Computed values

## m-ZrO2 (100) slab in vacuum (P21/c, 2 cation layers), before adsorption
one-shot HSE06 on r2SCAN+rVV10 orbitals and geometries results
remark: not checked against measurements; the k-mesh can miss a band edge
ionisation energy (mean of both faces): 8.37 eV
electron affinity (mean of both faces): 3.31 eV
calculated band gap (counting any surface states): 5.06 eV

## m-HfO2 (-101) slab in vacuum (P21/c, 16 cation layers), before adsorption
one-shot HSE06 on r2SCAN+rVV10 orbitals and geometries results
remark: not checked against measurements; the k-mesh can miss a band edge
ionisation energy (mean of both faces): 7.64 eV
electron affinity (mean of both faces): 1.94 eV
calculated band gap (counting any surface states): 5.71 eV

## free-standing (001) slab of polar orthorhombic (Pca21) Hf0.5Zr0.5O2 with 6 cation layers, polar axis c, Hf and Zr in alternate planes, with 2 × (OH⁻ added on the positive face and H⁺ added on the negative face) per 26 Å² cell, faces named by its polarization as cut
r2SCAN+rVV10 results
remark: not checked against measurements; the film left that phase as it relaxed, and what it became depends on the search; sensitive to the arrangement of H; the k-mesh can miss a band edge
ionisation energy (polarization's positive face): 7.20 eV
ionisation energy (polarization's negative face): 7.20 eV
electron affinity (polarization's positive face): 2.76 eV
electron affinity (polarization's negative face): 2.76 eV
calculated band gap (counting any surface states): 4.44 eV